Relaxed structures from a DFT study of interstitial H at the (011) twin boundary in monoclinic HfO2

They can include metastable forms and reference structures, such as a clean host or a free molecule. Learned potentials proposed many of the starting structures, and made any amorphous part.

A periodic cell (HHf108O216, charge -1), relaxed in r2SCAN:
325
Lattice="9.3556 -7.3571 0 5.9847 7.3571 0 -0.0218 0.1695 32.8333" pbc="T T T"
O 9.626 -6.75 0.222
O 5.384 0.608 0.222
O 10.497 0.608 0.222
O 5.934 -1.963 1.115
O 11.047 -1.963 1.116
O 6.805 5.394 1.115
O 3.012 0.95 1.426
O 13.239 0.95 1.426
O 8.125 0.95 1.426
Hf 9.007 -5.01 1.456
O 8.313 -2.903 1.452
Hf 4.764 2.347 1.456
Hf 9.877 2.347 1.456
O 4.071 4.454 1.453
O 9.184 4.454 1.452
Hf 4.308 -0.872 1.647
Hf 9.421 -0.872 1.647
Hf 14.535 -0.872 1.647
O 10.726 -4.425 2.326
O 6.483 2.932 2.327
O 11.597 2.932 2.326
O 9.537 -6.734 2.684
O 5.294 0.623 2.684
O 10.408 0.623 2.684
Hf 6.762 -2.793 2.96
Hf 11.875 -2.793 2.96
Hf 7.633 4.564 2.96
O 2.688 -0.864 3.198
O 7.801 -0.864 3.198
O 12.915 -0.864 3.198
Hf 2.046 1.169 3.347
Hf 7.158 1.17 3.348
Hf 12.272 1.169 3.347
O 7.898 -4.649 3.368
O 3.656 2.708 3.369
O 8.769 2.708 3.369
O 4.987 -1.902 3.473
O 10.1 -1.902 3.473
O 5.859 5.456 3.473
O 10.319 -5.433 4.915
O 6.077 1.923 4.917
O 11.191 1.924 4.916
O 7.389 -2.731 4.995
O 12.503 -2.731 4.995
O 8.261 4.626 4.995
Hf 3.878 -1.242 5.053
Hf 8.991 -1.241 5.053
Hf 14.104 -1.242 5.053
O 3.212 0.795 5.152
O 8.325 0.795 5.153
O 13.438 0.795 5.153
Hf 8.531 -4.602 5.417
Hf 4.289 2.755 5.418
Hf 9.402 2.755 5.418
O 4.563 -3.008 6.031
O 9.675 -3.008 6.03
O 5.615 -0.652 5.973
O 10.728 -0.652 5.973
O 5.434 4.348 6.029
O 6.486 6.705 5.974
Hf 1.639 0.92 6.659
Hf 6.753 0.919 6.663
Hf 11.865 0.919 6.661
O 6.963 -4.496 6.913
Hf 6.326 -2.451 6.926
Hf 11.437 -2.452 6.926
O 2.721 2.861 6.911
O 7.834 2.861 6.912
Hf 7.197 4.905 6.925
O 2.778 -0.967 7.039
O 7.892 -0.966 7.039
O 13.005 -0.968 7.038
O 9.235 -5.548 7.222
O 4.992 1.807 7.226
O 10.105 1.808 7.224
O 5.182 -1.812 8.502
O 10.292 -1.815 8.502
O 6.051 5.537 8.502
O 2.282 0.962 8.687
O 7.393 0.962 8.691
O 12.506 0.961 8.688
Hf 8.089 -4.914 8.794
O 7.454 -2.866 8.814
O 12.563 -2.869 8.812
Hf 3.848 2.446 8.798
Hf 8.959 2.444 8.797
O 8.325 4.489 8.813
Hf 3.422 -0.926 9.062
Hf 8.533 -0.924 9.064
Hf 13.647 -0.93 9.06
O 8.802 -6.717 9.743
O 9.851 -4.355 9.693
O 5.612 2.999 9.698
O 10.723 3.003 9.694
O 4.554 0.647 9.763
O 9.672 0.646 9.753
Hf 5.885 -2.762 10.304
Hf 10.994 -2.763 10.305
Hf 6.759 4.594 10.304
O 1.849 -0.806 10.569
O 6.959 -0.797 10.575
O 12.073 -0.804 10.571
O 7.024 -4.631 10.73
Hf 1.185 1.233 10.658
Hf 6.292 1.24 10.679
Hf 11.411 1.236 10.663
O 2.783 2.727 10.732
O 7.899 2.725 10.734
O 4.099 -1.931 10.81
O 9.212 -1.922 10.815
O 4.961 5.412 10.807
O 9.406 -5.476 12.232
O 5.181 1.912 12.27
O 10.303 1.895 12.254
O 6.509 -2.712 12.356
O 11.628 -2.717 12.358
Hf 3.026 -1.174 12.374
Hf 8.116 -1.173 12.376
Hf 13.233 -1.189 12.368
O 7.396 4.639 12.356
O 2.365 0.859 12.515
O 7.475 0.868 12.534
O 12.597 0.852 12.525
Hf 7.642 -4.569 12.765
Hf 3.405 2.793 12.77
Hf 8.53 2.784 12.774
O 4.878 -0.617 13.05
O 5.752 6.708 13.008
O 9.962 -0.627 13.079
O 8.794 -2.943 13.391
O 4.556 4.424 13.43
O 9.677 4.424 13.409
Hf 0.711 0.837 14.023
Hf 5.855 0.881 14.096
Hf 10.988 0.878 14.073
O 11.147 -4.485 14.239
O 6.105 -4.453 14.291
Hf 5.422 -2.353 14.279
Hf 10.497 -2.35 14.288
O 12.241 -0.958 14.274
O 2.047 -0.946 14.293
O 7.163 -0.94 14.296
O 6.977 2.909 14.297
Hf 6.314 4.983 14.253
O 8.471 -5.424 14.6
O 4.195 1.962 14.635
O 9.36 1.952 14.614
O 4.81 -0.594 15.512
O 5.607 6.662 15.476
O 9.952 -0.623 15.558
Hf 2.874 2.581 16.017
Hf 7.401 -4.593 16.064
O 6.602 -2.669 16.062
O 11.756 -2.742 16.053
Hf 2.943 -1.085 16.109
Hf 8.041 -1.03 16.111
Hf 13.097 -1.022 16.079
O 1.773 0.896 16.12
O 12.184 0.919 16.126
O 7.04 0.955 16.133
Hf 8.269 2.764 16.078
O 7.478 4.697 16.087
O 3.998 -2.911 16.238
O 9.12 -2.93 16.206
O 5.005 4.399 16.275
H 4.9 3.481 16.613
O 4.28 2.016 17.436
O 8.503 -5.431 17.543
O 9.384 1.918 17.536
Hf 5.392 -2.52 17.828
Hf 10.481 -2.516 17.808
O 6.098 -4.518 17.901
O 11.189 -4.533 17.933
O 1.874 -0.972 17.904
O 6.941 -1.004 17.883
O 12.056 -1.028 17.88
O 6.968 2.848 17.924
Hf 6.373 4.884 17.935
Hf 0.775 0.887 18.146
Hf 5.927 0.9 18.058
Hf 11.045 0.883 18.08
O 4.472 -0.663 18.314
O 9.582 -0.695 18.335
O 5.365 6.671 18.366
O 8.886 -3.066 18.982
O 4.668 4.3 18.983
O 9.769 4.31 18.999
Hf 7.659 -4.631 19.384
Hf 3.433 2.744 19.376
Hf 8.565 2.713 19.379
O 2.366 0.837 19.645
O 7.462 0.818 19.618
O 12.593 0.811 19.624
Hf 3.013 -1.209 19.737
Hf 8.086 -1.232 19.717
Hf 13.193 -1.24 19.721
O 6.515 -2.69 19.803
O 11.626 -2.695 19.794
O 7.404 4.7 19.817
O 9.334 -5.74 19.942
O 5.094 1.62 19.884
O 10.227 1.61 19.908
O 9.365 -1.627 21.246
O 5.128 5.736 21.25
O 4.274 -1.612 21.258
O 7.038 -4.636 21.421
O 2.797 2.736 21.413
O 7.902 2.728 21.409
Hf 1.226 1.264 21.524
Hf 6.325 1.263 21.491
Hf 11.446 1.256 21.507
O 1.891 -0.766 21.619
O 6.991 -0.768 21.604
O 12.104 -0.776 21.607
Hf 5.901 -2.728 21.835
Hf 11.006 -2.721 21.831
Hf 6.768 4.638 21.844
O 9.787 -4.274 22.284
O 5.537 3.084 22.259
O 10.65 3.082 22.264
O 8.917 -6.648 22.607
O 4.666 0.718 22.582
O 9.779 0.712 22.585
Hf 3.459 -0.835 23.075
Hf 8.562 -0.837 23.062
Hf 13.678 -0.84 23.066
O 7.472 -2.794 23.297
O 12.581 -2.792 23.299
O 8.345 4.565 23.3
Hf 8.123 -4.827 23.372
Hf 3.884 2.538 23.368
Hf 8.992 2.531 23.364
O 2.321 1.076 23.482
O 7.425 1.071 23.471
O 12.541 1.066 23.476
O 10.224 -1.908 23.646
O 5.113 -1.916 23.651
O 5.979 5.437 23.651
O 9.355 -5.248 24.933
O 5.114 2.11 24.926
O 10.225 2.107 24.925
O 2.792 -0.873 25.099
O 7.904 -0.873 25.095
O 13.018 -0.876 25.098
Hf 6.343 -2.338 25.206
Hf 11.453 -2.337 25.204
Hf 7.214 5.019 25.209
O 6.996 -4.37 25.284
O 2.754 2.991 25.287
O 7.866 2.988 25.284
Hf 1.657 1.034 25.512
Hf 6.771 1.033 25.506
Hf 11.882 1.031 25.509
O 5.547 -0.517 25.969
O 10.661 -0.518 25.972
O 6.419 6.839 25.97
O 4.693 -2.89 26.326
O 9.805 -2.889 26.325
O 5.565 4.468 26.328
Hf 8.572 -4.442 26.745
Hf 4.33 2.916 26.744
Hf 9.444 2.914 26.742
O 3.23 0.965 26.972
O 8.343 0.964 26.97
O 13.456 0.964 26.971
Hf 3.894 -1.057 27.067
Hf 9.005 -1.057 27.066
Hf 14.118 -1.057 27.066
O 7.432 -2.519 27.158
O 12.546 -2.518 27.158
O 8.304 4.838 27.157
O 10.2 -5.559 27.334
O 5.959 1.797 27.329
O 11.072 1.798 27.33
O 5.121 -1.366 28.663
O 10.233 -1.367 28.663
O 5.992 5.992 28.663
O 7.936 -4.479 28.761
O 3.695 2.879 28.76
O 8.808 2.878 28.758
Hf 2.135 1.431 28.858
Hf 7.247 1.431 28.855
Hf 12.361 1.431 28.856
O 2.75 -0.624 28.96
O 7.862 -0.624 28.959
O 12.976 -0.624 28.959
Hf 6.766 -2.516 29.172
Hf 11.879 -2.516 29.171
Hf 7.637 4.841 29.171
O 5.554 -4.087 29.55
O 6.425 3.27 29.55
O 10.668 -4.087 29.552
O 0.683 0.891 30.311
O 5.796 0.891 30.308
O 10.909 0.891 30.308
Hf 4.28 -0.695 30.516
Hf 9.394 -0.695 30.515
Hf 14.507 -0.695 30.515
O 8.314 -2.663 30.633
O 4.072 4.694 30.633
O 9.185 4.693 30.632
O 3.302 1.205 30.678
O 8.415 1.205 30.677
O 13.528 1.204 30.677
Hf 9.075 -4.637 30.753
Hf 4.833 2.72 30.753
Hf 9.946 2.72 30.753
O 5.914 -1.757 31.039
O 11.027 -1.756 31.039
O 6.785 5.6 31.038
O 10.447 -4.271 32.311
O 6.205 3.087 32.311
O 11.319 3.086 32.31
O 3.137 -0.776 32.423
O 8.251 -0.775 32.423
O 13.364 -0.776 32.423
Hf 2.124 1.22 32.429
Hf 7.238 1.22 32.43
Hf 12.351 1.22 32.43
O 7.836 -4.496 32.495
Hf 7.043 -2.574 32.509
Hf 12.156 -2.573 32.509
O 3.594 2.861 32.495
O 8.707 2.861 32.495
Hf 7.914 4.783 32.509

A periodic cell (HHf108O216, charge -1), relaxed in r2SCAN:
325
Lattice="9.3556 -7.3571 0 5.9847 7.3571 0 -0.0218 0.1695 32.8333" pbc="T T T"
O 9.641 -6.734 0.227
O 5.399 0.622 0.228
O 10.512 0.623 0.228
O 5.947 -1.956 1.114
O 11.061 -1.955 1.114
O 6.819 5.402 1.114
O 3.029 0.949 1.43
O 8.142 0.949 1.43
O 13.256 0.949 1.43
Hf 9.017 -5.001 1.473
O 8.325 -2.893 1.453
Hf 4.774 2.356 1.473
Hf 9.888 2.356 1.473
O 4.083 4.464 1.453
O 9.196 4.464 1.454
Hf 4.325 -0.866 1.66
Hf 9.438 -0.866 1.659
Hf 14.552 -0.865 1.66
O 10.748 -4.421 2.316
O 6.505 2.936 2.317
O 11.619 2.936 2.316
O 9.553 -6.727 2.692
O 5.311 0.629 2.692
O 10.424 0.629 2.692
Hf 6.782 -2.784 2.97
Hf 11.896 -2.784 2.97
Hf 7.653 4.574 2.97
O 2.707 -0.857 3.205
O 7.821 -0.858 3.204
O 12.934 -0.858 3.204
O 7.918 -4.642 3.367
Hf 2.065 1.176 3.358
Hf 7.178 1.175 3.357
Hf 12.292 1.176 3.357
O 3.675 2.714 3.368
O 8.788 2.714 3.367
O 5.006 -1.897 3.475
O 10.12 -1.898 3.473
O 5.877 5.461 3.474
O 10.35 -5.418 4.917
O 6.104 1.938 4.916
O 11.219 1.938 4.916
O 7.418 -2.725 4.996
O 12.532 -2.725 4.996
O 8.289 4.632 4.996
Hf 3.903 -1.231 5.07
Hf 9.02 -1.232 5.068
Hf 14.132 -1.231 5.07
O 3.24 0.806 5.158
O 8.352 0.805 5.154
O 13.466 0.805 5.155
Hf 8.562 -4.59 5.428
Hf 4.317 2.768 5.429
Hf 9.431 2.766 5.427
O 4.591 -2.998 6.036
O 9.708 -2.996 6.035
O 5.645 -0.64 5.976
O 10.762 -0.642 5.974
O 5.464 4.361 6.033
O 6.517 6.717 5.976
Hf 1.674 0.931 6.675
Hf 6.784 0.932 6.67
Hf 11.9 0.93 6.671
O 6.994 -4.485 6.916
Hf 6.355 -2.441 6.94
Hf 11.473 -2.439 6.944
O 2.752 2.875 6.92
O 7.866 2.874 6.916
Hf 7.227 4.918 6.941
O 2.809 -0.961 7.043
O 7.924 -0.959 7.038
O 13.039 -0.96 7.043
O 9.269 -5.534 7.221
O 5.028 1.829 7.227
O 10.137 1.817 7.222
O 5.21 -1.801 8.507
O 10.333 -1.809 8.508
O 6.083 5.547 8.509
O 2.324 0.97 8.69
O 7.43 0.971 8.685
O 12.547 0.967 8.687
Hf 8.135 -4.897 8.808
O 7.486 -2.853 8.816
O 12.614 -2.856 8.831
Hf 3.885 2.454 8.812
Hf 8.998 2.457 8.806
O 8.356 4.503 8.821
Hf 3.452 -0.909 9.084
Hf 8.569 -0.92 9.07
Hf 13.688 -0.903 9.086
O 8.846 -6.688 9.749
O 9.894 -4.339 9.708
O 4.605 0.656 9.749
O 5.639 3.024 9.722
O 10.756 3.013 9.693
O 9.705 0.652 9.752
Hf 5.911 -2.746 10.314
Hf 11.049 -2.747 10.328
Hf 6.8 4.609 10.318
O 1.883 -0.779 10.599
O 7.008 -0.794 10.575
O 12.117 -0.806 10.575
O 7.052 -4.63 10.707
Hf 6.344 1.239 10.677
Hf 11.448 1.232 10.669
Hf 1.219 1.256 10.714
O 2.824 2.732 10.743
O 7.94 2.731 10.732
O 4.122 -1.918 10.823
O 9.259 -1.919 10.816
O 5.058 5.517 10.854
O 5.234 1.874 12.25
O 10.35 1.914 12.247
O 9.474 -5.469 12.271
O 6.572 -2.699 12.347
O 11.686 -2.7 12.383
Hf 8.194 -1.172 12.391
Hf 13.29 -1.178 12.431
Hf 3.043 -1.148 12.416
O 7.424 4.647 12.363
O 7.544 0.857 12.524
O 12.618 0.856 12.502
O 2.421 0.866 12.576
Hf 7.689 -4.565 12.731
Hf 3.464 2.776 12.773
Hf 8.588 2.787 12.763
O 4.927 -0.63 13.033
O 10.056 -0.622 13.067
O 5.696 6.716 13.344
O 8.864 -2.944 13.421
O 4.635 4.385 13.357
O 9.705 4.432 13.428
Hf 5.918 0.85 14.069
Hf 11.058 0.892 14.095
O 11.285 -4.451 14.292
O 6.116 -4.426 14.267
Hf 5.47 -2.368 14.27
Hf 10.582 -2.332 14.309
O 2.046 -0.981 14.329
O 7.225 -0.955 14.301
Hf 0.795 0.961 14.292
O 7.043 2.884 14.266
Hf 6.358 4.936 14.27
O 12.35 -0.93 14.355
O 8.323 -5.488 14.468
O 9.403 1.941 14.609
O 4.353 2.005 14.616
O 4.874 -0.651 15.485
O 9.95 -0.632 15.528
O 5.835 7.142 15.905
Hf 7.486 -4.597 16.024
H 9.858 -5.337 16.068
O 6.64 -2.704 16.077
O 11.768 -2.681 16.101
Hf 3.002 -1.11 16.136
Hf 8.068 -1.048 16.137
O 2.331 0.851 16.132
O 12.135 0.994 16.136
Hf 3.203 2.747 16.055
Hf 8.296 2.725 16.061
O 4.964 4.619 16.128
O 7.501 4.635 16.075
Hf 13.232 -0.937 16.195
O 7.075 0.94 16.151
O 4.04 -2.974 16.264
O 9.123 -2.935 16.252
O 9.392 1.92 17.55
O 4.381 2.037 17.526
O 8.269 -5.501 17.633
Hf 0.697 0.902 17.64
Hf 5.38 -2.56 17.818
Hf 10.5 -2.541 17.804
Hf 6.255 4.827 17.821
O 11.25 -4.541 17.903
O 1.774 -1.032 17.873
O 6.905 -1.032 17.895
O 12.017 -0.991 17.878
O 7.023 2.848 17.946
O 6.066 -4.501 17.998
Hf 5.935 0.877 18.059
Hf 11.051 0.911 18.064
O 4.405 -0.7 18.226
O 14.596 -0.75 18.28
O 9.531 -0.721 18.267
O 8.883 -3.098 18.995
O 4.635 4.264 18.994
O 9.748 4.284 19.014
Hf 7.685 -4.673 19.431
Hf 3.417 2.666 19.379
Hf 8.557 2.712 19.403
O 2.405 0.811 19.634
O 7.452 0.798 19.614
Hf 8.081 -1.255 19.702
Hf 13.187 -1.262 19.707
Hf 2.927 -1.203 19.681
O 12.534 0.788 19.66
O 6.514 -2.681 19.835
O 11.605 -2.699 19.788
O 7.368 4.668 19.814
O 9.336 -5.815 19.851
O 5.088 1.541 19.908
O 10.174 1.542 19.931
O 4.232 -1.593 21.229
O 9.364 -1.606 21.239
O 5.103 5.73 21.247
O 6.987 -4.662 21.441
Hf 1.177 1.243 21.411
O 2.763 2.72 21.412
O 7.879 2.702 21.419
Hf 6.309 1.241 21.494
Hf 11.415 1.232 21.507
O 1.841 -0.778 21.601
O 6.982 -0.772 21.613
O 12.081 -0.794 21.626
Hf 5.851 -2.723 21.82
Hf 10.987 -2.739 21.815
Hf 6.742 4.626 21.817
O 9.731 -4.285 22.201
O 5.504 3.072 22.236
O 10.602 3.077 22.235
O 8.893 -6.658 22.585
O 4.665 0.702 22.613
O 9.773 0.695 22.635
Hf 3.421 -0.835 23.041
Hf 8.546 -0.854 23.058
Hf 13.664 -0.846 23.058
Hf 8.112 -4.837 23.348
O 7.432 -2.806 23.288
O 12.552 -2.811 23.296
O 8.31 4.553 23.289
Hf 3.859 2.52 23.354
Hf 8.975 2.525 23.366
O 2.308 1.063 23.477
O 7.414 1.066 23.484
O 12.53 1.06 23.487
O 10.18 -1.968 23.647
O 5.067 -1.934 23.647
O 5.947 5.414 23.65
O 9.351 -5.237 24.917
O 5.105 2.123 24.924
O 10.223 2.128 24.927
O 2.771 -0.887 25.092
O 7.883 -0.888 25.093
O 12.999 -0.889 25.096
Hf 6.318 -2.345 25.186
Hf 11.436 -2.346 25.189
Hf 7.195 5.016 25.19
O 6.985 -4.371 25.287
O 2.74 2.983 25.29
O 7.857 2.987 25.289
Hf 1.643 1.027 25.489
Hf 6.749 1.028 25.498
Hf 11.867 1.028 25.5
O 5.525 -0.521 25.95
O 10.634 -0.521 25.939
O 6.396 6.838 25.947
O 4.688 -2.894 26.341
O 9.803 -2.895 26.343
O 5.561 4.463 26.342
Hf 8.563 -4.444 26.734
Hf 4.32 2.915 26.737
Hf 9.434 2.915 26.74
O 3.206 0.956 26.963
O 8.318 0.956 26.963
O 13.432 0.956 26.964
Hf 3.88 -1.059 27.058
Hf 8.994 -1.06 27.058
Hf 14.11 -1.06 27.059
O 7.422 -2.515 27.155
O 12.536 -2.516 27.156
O 8.295 4.841 27.157
O 10.178 -5.58 27.328
O 5.935 1.779 27.332
O 11.047 1.774 27.333
O 7.922 -4.481 28.749
O 5.118 -1.351 28.655
O 10.233 -1.348 28.654
O 5.99 6.006 28.656
Hf 2.121 1.433 28.846
Hf 7.236 1.433 28.849
Hf 12.35 1.433 28.849
O 3.68 2.875 28.751
O 8.794 2.875 28.752
O 2.748 -0.619 28.96
O 7.862 -0.62 28.96
O 12.976 -0.619 28.961
Hf 6.753 -2.513 29.162
Hf 11.867 -2.513 29.163
Hf 7.625 4.845 29.164
O 5.538 -4.08 29.528
O 10.65 -4.08 29.526
O 6.409 3.277 29.528
O 0.672 0.894 30.297
O 5.786 0.893 30.299
O 10.9 0.894 30.301
Hf 4.277 -0.689 30.513
Hf 9.391 -0.689 30.512
Hf 14.504 -0.688 30.513
O 8.3 -2.668 30.62
O 4.058 4.689 30.621
O 9.172 4.69 30.621
O 3.296 1.213 30.676
O 8.41 1.213 30.677
O 13.523 1.214 30.676
Hf 9.078 -4.634 30.752
Hf 4.834 2.723 30.753
Hf 9.949 2.723 30.753
O 5.906 -1.756 31.036
O 11.019 -1.756 31.036
O 6.778 5.602 31.037
O 10.47 -4.265 32.28
O 6.228 3.092 32.281
O 11.341 3.093 32.281
O 3.146 -0.771 32.413
O 8.259 -0.772 32.413
O 13.372 -0.771 32.413
Hf 2.139 1.229 32.441
Hf 7.252 1.229 32.441
Hf 12.365 1.23 32.441
O 7.853 -4.487 32.503
Hf 7.05 -2.566 32.508
Hf 12.163 -2.567 32.508
O 3.611 2.87 32.503
O 8.725 2.87 32.503
Hf 7.921 4.791 32.509
